Zr2Ti3 (Cm), neutral Zr-on-Ti antisite (site 4 of 6), 30-atom cell
functional: PBEsol
average DOS within approximately ±0.4 eV of the Fermi level: 1.254 states/eV per atom

Ga$_{4}$Te$_{2}$SeS (P3m1, trigonal), Cl at the S position (ClS), 1 in 4
functional: LDA
remark: doubtful: it includes the strain energy of another functional's geometry
energy of substitution: 0.46 eV

Cs2NbSbW2O12 (C2/m)
functional: PBEsol
remark: doubtful
m$_{e}$*: 2.52 m_e

HfZrO$_{4}$ (HZO) (Pmmn, orthorhombic)
functional: PBE
calculated energy gap: 4.22 eV

BP (boron phosphide), slab cut parallel to the (110) plane, about 10 Å thick, with N for the outermost P
functional: PBEsol
EA: 4.26 eV

Mo$_{4}$S$_{2}$Se$_{5}$Te (P3m1, trigonal), Cl at the Se position (ClSe) (site 4 of 5), 20% Cl
functional: HSE06
remark: doubtful: the moment doesn't fit the electron count, so bands are partly filled on this k-mesh
calculated energy gap between occupied and unoccupied states: 0.000 eV
M$_{tot}$ per cell: 0.605 μB
highest spin magnetic moment among all atomic sites: 0.533 μB

Al6Sb5As (Pm), neutral Sb vacancy (site 2 of 5), 24-atom cell
functional: LDA
remark: doubtful
M$_{tot}$ per cell: 0.166 μB
highest spin magnetic moment among all atomic sites: 0.044 μB

SnVSe$_{4}$ (P2/m, monoclinic)
functional: PBE
remark: doubtful: it includes the strain energy of another functional's geometry
ΔH$_{f}$: -0.45 eV/atom

beta-brass (ZnCu), Nb at the Zn position (NbZn), 1 in 16
functional: PBEsol
energy of substitution: 1.59 eV

SnGeSi (P3m1), neutral Ge vacancy (next to 3 Si and 1 Sn), 24-atom cell
functional: LDA
average DOS within approximately ±0.4 eV of the Fermi level: 0.297 states/eV per atom

Ru$_{3}$Ta (Pm-3m, cubic)
functional: PBEsol
ΔH$_{f}$: -0.17 eV/atom

CrNbO4 (I-4m2), (100) surface, 7.7 Å film
functional: r2SCAN
highest spin magnetic moment among all atomic sites: 2.716 μB

NiSb$_{2}$ (nickel diantimonide) (Pnnm, orthorhombic)
functional: LDA
average DOS within approximately ±0.2 eV of the Fermi level: 0.409 states/eV per atom

TaNb5N6 (Pmm2), neutral N vacancy (site 2 of 4), 24-atom cell, from the pure elements
functional: PBEsol
ΔE$_{f}$: 4.95 eV

SnSiO$_{4}$ (P-42$_{1}$m, tetragonal), Ti at the Sn position (TiSn), 1 in 4
functional: MACE-MPA-0 (machine-learned potential)
energy of substitution: -4.18 eV

K$_{2}$BrCl (P4/mmm, tetragonal), neutral antisite Cl on the Br sublattice (ClBr), 32-atom cell, from the pure elements
functional: r2SCAN
ΔE$_{f}$: -0.31 eV

In2AlAs3 (I-4m2)
functional: PBE
calculated energy gap: 0.31 eV

CdPbSSe (R3m, rhombohedral), neutral Se vacancy (VSe), 28-atom cell, from the pure elements
functional: optB88-vdW
remark: doubtful: it includes the strain energy of another functional's geometry
ΔE$_{f}$: 2.18 eV

Cu$_{2}$Ni$_{5}$Co (Pm, monoclinic)
functional: LDA
average DOS within approximately ±0.4 eV of the Fermi level: 1.264 states/eV per atom
electron spin polarization in an energy window around E$_{F}$: -52.41 %
highest spin magnetic moment among all atomic sites: 1.571 μB

Y$_{2}$O$_{3}$ (yttrium(III) oxide) (Pccn, orthorhombic), (010) surface plane, 6.1 Å film
functional: PBE0@PBE
ionization energy: 7.31 eV

SnZrHf$_{2}$Sr$_{4}$O$_{12}$ (P2/m, monoclinic)
functional: MACE-MPA-0 (machine-learned potential)
ΔH$_{f}$: -3.23 eV/atom

W2MoSi4Ge2 (C2)
functional: PBEsol
mixing energy relative to W$_{2}$MoSi$_{6}$ and W$_{2}$MoGe$_{6}$ in the C222 structure: 27.82 meV atom⁻¹

SnSi$_{5}$C$_{6}$ (Cm, monoclinic)
functional: r2SCAN
a-axis length: 16.45 Å
unit-cell parameter b: 3.159 Å
c-axis length: 5.485 Å

Nb5CrGa2 (P-4m2)
functional: PBEsol
ΔH$_{f}$: -0.15 eV/atom

Al$_{3}$Lu (P6$_{3}$/mmc, hexagonal)
functional: r2SCAN
average DOS within approximately ±0.2 eV of the Fermi level: 0.329 states/eV per atom

Ti$_{2}$HfBa$_{3}$O$_{9}$ (Pmm2, orthorhombic), Pb at the Ba position (PbBa) (site 1 of 2), 1 in 6
functional: PET-OMat-S+D3(BJ) (machine-learned potential)
energy of substitution: 4.05 eV

(11-20)-oriented NiMgO$_{2}$ surface (R-3m, rhombohedral), 4.5 Å film
functional: rigid-ion Morse (force field)
surface energy per unit area: 2.08 J/m^2

δ-WN (P-6m2), (11-20) surface, 7.1 Å film
functional: PBEsol
surface energy per unit area: 2.13 J/m^2

Ge4Si3C3 (Cm)
functional: GFN1-xTB (tight binding)
average DOS within approximately ±0.4 eV of the Fermi level: 0.185 states/eV per atom

Al$_{2}$H$_{3}$P$_{3}$O$_{9}$ (P6$_{3}$/m, hexagonal), F at the O position (FO) (2-fold site), 1 in 18
functional: PBE
energy of substitution: 1.96 eV

(0001)-oriented Ga$_{3}$Pt$_{2}$ surface (P-3m1, trigonal), 5.2 Å film
functional: PBEsol
surface energy per unit area: 1.15 J/m^2

(0001)-oriented beta-silicon nitride surface, 7.3 Å film
functional: PBEsol
ionization energy: 5.82 eV